[PET-OMat-S (machine-learned potential)] Hf2Au8Zn (space group Immm) (remark: without LO-TO splitting): top zone-centre optical mode = 210 cm⁻¹
[GGA-PBEsol] B4PAs2Sb (space group R3m) (remark: without LO-TO splitting): top zone-centre optical mode = 781 cm⁻¹
[GGA-PBEsol] VCo3Ga2 (space group P4/mmm) (remark: without LO-TO splitting): top zone-centre optical mode = 302 cm⁻¹
[PET-OMAD-S (machine-learned potential)] RhPd4Zn5 (space group P4/mmm) (remark: without LO-TO splitting): top zone-centre optical mode = 214 cm⁻¹
[PET-OMat-S (machine-learned potential)] WCo5Al4 (space group P4/mmm) (remark: without LO-TO splitting): top zone-centre optical mode = 396 cm⁻¹
[GGA-PBEsol] In4SnTe5 (space group I4/mmm) (remark: without LO-TO splitting): top zone-centre optical mode = 118 cm⁻¹
[GGA-PBEsol] RaCa2Sb2 (space group P-3m1) (remark: without LO-TO splitting): top zone-centre optical mode = 180 cm⁻¹
[PET-OMat-S (machine-learned potential)] ScNbCo2Sb2 (space group Pmn2_1) (remark: without LO-TO splitting): top zone-centre optical mode = 282 cm⁻¹
[PET-OMat-S (machine-learned potential)] Ti5Co4Cu (space group P4/mmm) (remark: without LO-TO splitting): top zone-centre optical mode = 299 cm⁻¹
[PET-OMat-S (machine-learned potential)] PdNi2 (space group P-3m1) (remark: without LO-TO splitting): top zone-centre optical mode = 282 cm⁻¹
[GGA-PBEsol] GaAl3BAs5 (space group Imm2) (remark: without LO-TO splitting): top zone-centre optical mode = 564 cm⁻¹
[GGA-PBEsol] Co7Cu (space group Imm2) (remark: without LO-TO splitting): top zone-centre optical mode = 304 cm⁻¹